Calculated properties

At the DFT (PBEsol) level, Sr2Pd3AuGe4 (space group C222) shows a volume of 19.8 Å³ per atom.
According to DFT (PBE), an α-Mg₃Bi₂(11-20) slab (9.4 Å thin film) has an ionization potential of 4.10 eV.
According to DFT-LDA, Hf4CN2 (space group I4/mmm) (remark: without LO-TO splitting) has a highest zone-center phonon frequency of 666 cm⁻¹.
According to DFT (PBEsol), the point defect P_Te (3-fold site) in a sheet of GeSb₂Se₂Te₂ (1 of 8 replaced) (remark: doubtful: the moment doesn't fit the electron count, so bands are partly filled on this k-mesh) has a calculated gap between filled and empty levels of 0.000 eV.
At the SevenNet-0 (machine-learned potential) level, a CoAl(10-10) slab (space group R-3m, no. 166) (6.3 Å thin film) shows a surface energy of 1.70 J/m².
At the PBE+D3(BJ) level, CdBiO₂Br (space group P2₁/m, no. 11) shows a density of 7.117 g/cm³, a mean distance to the nearest neighbour of 2.295 Å, a lattice constant a of 6.395 Å, a lattice constant b of 4.204 Å, a lattice constant c of 7.650 Å and a β of the conventional cell of 100.5 °.
According to PW91, a CrSi₂(110) slab (space group I4/mmm, no. 139) (13.1 Å thin film) (remark: doubtful: it includes the strain energy of another functional's geometry) has a surface energy of 2.07 J/m².
At the DFT (PBEsol) level, the point defect O_N (site 8 of 8) in Ge₃Si₃N₈ (space group Pm, no. 6) (x_O = 6.25%) shows a lattice constant a of 7.957 Å, a lattice constant b of 3.003 Å, a lattice constant c of 7.887 Å, a mean distance from the doped site to its 3 nearest neighbours of 1.876 Å and a change in volume per atom of 1.158 %.
According to DFT-LDA, BN (space group P-6m2, no. 187) (remark: doubtful: it includes the strain energy of another functional's geometry) has a formation energy of -1.53 eV per atom. Experimentally, BN (phase not stated) has a formation enthalpy of -60.7 kcal/mol (powder, 298 K, combustion calorimetry).
According to SCAN, As substituting for S in a sheet of TiSSe (25% As) (remark: doubtful: the average over energy may be far from the value at the Fermi level itself, and can even change the other way) has a density of states within about 0.4 eV of the Fermi level of 0.243 states/eV per atom.
According to DFT (PBEsol), Al2SbP (space group Cm) (remark: doubtful: it includes the strain energy of another functional's geometry) has a formation energy of -0.31 eV per atom.
According to SevenNet-0+D3(BJ) (machine-learned potential), HfZrO₄ (space group I4₁/a, no. 88) has a volume of 11.3 Å³ per atom.
According to DFT (PBE), Se substituting for Sb (next to 2 Ga and 2 In) in InGaSb2 (space group P1) (1 in 18) has a calculated gap between filled and empty levels of 0.000 eV.
At the DFT (PBEsol) level, the point defect Al_Sn in SnGe₃ (space group P6₃mc, no. 186) (x_Al = 12.5%) shows a density of states within about 0.4 eV of the Fermi level of 0.120 states/eV per atom.
According to DFT (PBE), a Zr₂TiNbN₄(010) slab (space group C2/m, no. 12) (4.7 Å thin film) has a surface energy of 2.52 J/m².
At the PBE0@PBE level, a Sr₂HfO₄(010) slab (space group Pbam, no. 55) (10.3 Å thin film) shows an electron affinity of 0.93 eV.
According to DFT (r2SCAN), Zr₂Ti₃N₅ (space group C2/m, no. 12) has a density of states within about 0.4 eV of the Fermi level of 0.405 states/eV per atom.
At the DFT (PBEsol) level, a NiZnAl₄(100) slab (space group I422, no. 97) (12.1 Å thin film) shows a surface energy of 1.32 J/m².
At the DFT (PBEsol) level, a LiMg₂Sn(010) slab (space group Cm, no. 8) (8.3 Å thin film) shows a density of states within about 0.2 eV of the Fermi level of 0.208 states/eV per atom.
According to DFT (r2SCAN), the neutral point defect V_Si (site 2 of 6) in Si₆Ge₅Sn (space group P3m1, no. 156) (supercell size: 36 atoms) (remark: doubtful) has a net spin moment of the cell of 0.223 μB and a largest spin moment on one atom of 0.049 μB.
According to MACE-MPA-0 (machine-learned potential), Ni₃CuAl₄ (space group R-3m, no. 166) has an elastic constant C44 of 52.98 GPa and a Poisson's ratio (Hill average) of 0.335.
At the MACE-MPA-0 (machine-learned potential) level, Ti₃SnO₈ (space group R-3, no. 148) shows a formation energy of -2.65 eV per atom.
According to WC, an IrCS₄(010) slab (space group P2₁/c, no. 14) (8.5 Å thin film) (remark: doubtful: it includes the strain energy of another functional's geometry) has a surface energy of 0.71 J/m².
According to DFT (r2SCAN), As substituting for S (site 1 of 3) in Sn2PtS6 (space group P-3m1) (1 in 24) (remark: doubtful: the moment doesn't fit the electron count, so bands are partly filled on this k-mesh) has a net spin moment of the cell of 0.778 μB and a largest spin moment on one atom of 0.142 μB.